DFT results

## Bi₂FeHf₃Zr₃ (space group P31m, No. 157)
hybrid DFT (HSE06) results
remark: doubtful: the cell's symmetry or starting geometry may have kept it from a lower structure
density of states N(E) averaged over approximately E_F ± 0.4 eV: 0.601 states/eV per atom

## As₂SeTe₂, Sc_Te center in a sheet, 1 of 24 replaced
r2SCAN+D3(BJ) results
total magnetic moment per cell: 1 μ_B
maximum spin magnetic moment on a single atom: 0.224 μ_B

## Hg2Zn3S5 (space group Imm2)
DFT (PBEsol) results
volume per atom: 21.4 Å^3/atom

## Ca₂Zn₃ (space group Immm, No. 71), (1 0 0) surface plane, d_slab = 6.6 Å
HSEsol results
remark: doubtful: it includes the strain energy of another functional's geometry
surface energy: 0.88 J m-2

## Fe₂Na₂OSe₂ (space group I4/mmm, No. 139), (1 0 0) surface plane, d_slab = 10.0 Å
hybrid DFT (HSE06) results
remark: doubtful: it includes the strain energy of another functional's geometry
surface energy: 0.73 J m-2

## BaY2O4 (space group Fd-3m)
SevenNet-0 (machine-learned potential) results
volume per atom: 18.2 Å^3/atom

## CuMnSrTe₃ (space group P2₁/m, No. 11), (0 0 1) surface plane, d_slab = 9.0 Å
DFT (PBEsol) results
density of states N(E) averaged over approximately E_F ± 0.2 eV: 0.395 states/eV per atom
spin polarisation of the electronic states near the Fermi level: 88.28 %
maximum spin magnetic moment on a single atom: 3.900 μ_B

## Sr2Pt8Sb5P7 (space group P1)
TASK results
average electron effective mass: 0.32 m₀

## AgSbTe₂ (silver antimony ditelluride) (space group C2/m, No. 12), (0 1 0) surface plane, d_slab = 8.6 Å
revTPSS results
electron affinity: 4.06 eV

## AgGe₄La₂Pt₃ (space group C222, No. 21), Sb_Ge center (site 3 of 3), 1 of 12 replaced
r2SCAN+SOC results
remark: doubtful: it includes the strain energy of another functional's geometry
substitution energy E_sub: -0.26 eV

## F₂O₄Pb₂S (space group C2/c, No. 15), Se_F center, 1 of 8 replaced
hybrid DFT (HSE06) results
remark: doubtful: two programs disagree under PBEsol
maximum spin magnetic moment on a single atom: 0.662 μ_B

## Cu₃Se₂Tl (space group C2/m, No. 12), (1 1 0) surface plane, d_slab = 11.1 Å
optPBE-vdW results
remark: doubtful: it includes the strain energy of another functional's geometry
surface energy: 0.37 J m-2